Computed values

| Crystal | Symmetry | Method | Result |
|---|---|---|---|
| monoclinic PaAc₂Rb₃Te₆ | C2/m, monoclinic | r²SCAN+rVV10 | Pa–Te nearest-neighbor distance 3.20 angstrom; Ac–Te nearest-neighbor distance 3.33 angstrom; Rb–Te nearest-neighbor distance 3.62 angstrom |
| orthorhombic AgBa₂Si₃ | Fmmm, orthorhombic | DFT (r2SCAN) | NN Si–Si separation 2.38 angstrom; Ag–Si nearest-neighbor distance 2.58 angstrom; Ba–Si nearest-neighbor distance 3.42 angstrom; Ba–Ag nearest-neighbor distance 3.52 angstrom |
| ZnIn8Sn2 | C2/m | DFT (r2SCAN) | Zn–In nearest-neighbor distance 2.82 angstrom; In–Sn nearest-neighbor distance 3.11 angstrom |
| rhombohedral BiK₂CsI₆ | R3, rhombohedral | r²SCAN+rVV10 | Bi–I nearest-neighbor distance 3.08 angstrom; K–I nearest-neighbor distance 3.43 angstrom; Cs–I nearest-neighbor distance 3.70 angstrom |
| hexagonal SnFeHf | P6̄2m, hexagonal | DFT (r2SCAN) | Fe–Sn nearest-neighbor distance 2.64 angstrom; Hf–Fe nearest-neighbor distance 2.84 angstrom |
| SrPt3In2 | P6/mmm | DFT (r2SCAN) | Pt–In nearest-neighbor distance 2.72 angstrom; Sr–In nearest-neighbor distance 3.36 angstrom |
| Sc2Ni21B6 | Fm-3m | DFT (r2SCAN) | Ni–B nearest-neighbor distance 2.06 angstrom; NN Ni–Ni separation 2.40 angstrom; Sc–Ni nearest-neighbor distance 2.45 angstrom |
| tetragonal Zn₂Ir₅GeB₂ | P4/mbm, tetragonal | DFT (r2SCAN) | Ir–B nearest-neighbor distance 2.16 angstrom; Ir–Ge nearest-neighbor distance 2.55 angstrom; Zn–B nearest-neighbor distance 2.65 angstrom |
| rhombohedral ordered Mg₀.₅Zn₄.₅Ag | R3̄m, rhombohedral | DFT (r2SCAN) | NN Zn–Zn separation 2.49 angstrom; Ag–Zn nearest-neighbor distance 2.90 angstrom; Mg–Zn nearest-neighbor distance 2.91 angstrom |
| RaAl4 | I4/mmm | DFT (r2SCAN) | NN Al–Al separation 2.75 angstrom; Ra–Al nearest-neighbor distance 3.57 angstrom |
| tetragonal InPd₇P₂ | I4/mmm, tetragonal | DFT (r2SCAN) | Pd–P nearest-neighbor distance 2.37 angstrom; Pd–In nearest-neighbor distance 2.81 angstrom |
| tetragonal H₁₀O₈S | P4̄2₁c, tetragonal | r²SCAN+rVV10 | H–O nearest-neighbor distance 0.99 angstrom; S–O nearest-neighbor distance 1.48 angstrom |
| tetragonal Ga₂NbTi | P4/mmm, tetragonal | DFT (r2SCAN) | NN Ga–Ga separation 2.80 angstrom; Ti–Nb nearest-neighbor distance 2.80 angstrom |
| monoclinic ordered SrIn₀.₅Al₁.₅ | Cm, monoclinic | DFT (r2SCAN) | NN Al–Al separation 2.74 angstrom; In–Al nearest-neighbor distance 2.87 angstrom; Sr–Al nearest-neighbor distance 3.27 angstrom; Sr–In nearest-neighbor distance 3.31 angstrom |
| monoclinic Co₂SrO₄ | P2₁/m, monoclinic | r²SCAN+U | Co–O nearest-neighbor distance 1.90 angstrom; Sr–O nearest-neighbor distance 2.46 angstrom |
| triclinic Mn₈WZr₃ | P1, triclinic | DFT (r2SCAN) | NN Mn–Mn separation 2.46 angstrom; W–Mn nearest-neighbor distance 2.83 angstrom; Zr–Mn nearest-neighbor distance 2.87 angstrom |
| Rb2IrN2 | P-3m1 | r²SCAN+rVV10 | NN N–N separation 1.22 angstrom; Ir–N nearest-neighbor distance 1.85 angstrom; Rb–N nearest-neighbor distance 3.10 angstrom |
| orthorhombic Pd₅Sc₂Ge | Pbam, orthorhombic | DFT (r2SCAN) | Pd–Ge nearest-neighbor distance 2.59 angstrom; Sc–Pd nearest-neighbor distance 2.74 angstrom |
| orthorhombic Co₂Mn | Cmmm, orthorhombic | DFT (r2SCAN) | NN Co–Co separation 2.41 angstrom; Mn–Co nearest-neighbor distance 2.48 angstrom |
| hexagonal Ag₅Sb | P6̄2m, hexagonal | DFT (r2SCAN) | NN Ag–Ag separation 2.92 angstrom; Ag–Sb nearest-neighbor distance 2.97 angstrom |
| monoclinic AgF (argentous fluoride) | P2₁/m, monoclinic | DFT (r2SCAN) | Ag–F nearest-neighbor distance 2.43 angstrom |
| monoclinic Pt₅Ba₂B₄ | C2/m, monoclinic | DFT (r2SCAN) | NN B–B separation 1.69 angstrom; Pt–B nearest-neighbor distance 2.18 angstrom; Ba–B nearest-neighbor distance 3.17 angstrom |
| tetragonal PdZrLi | P4/nmm, tetragonal | DFT (r2SCAN) | NN Li–Li separation 2.73 angstrom; Zr–Pd nearest-neighbor distance 2.79 angstrom |
| hexagonal Ag₆LaBa₂ | P6/mmm, hexagonal | DFT (r2SCAN) | NN Ag–Ag separation 2.76 angstrom; La–Ag nearest-neighbor distance 3.44 angstrom; Ba–Ag nearest-neighbor distance 3.48 angstrom |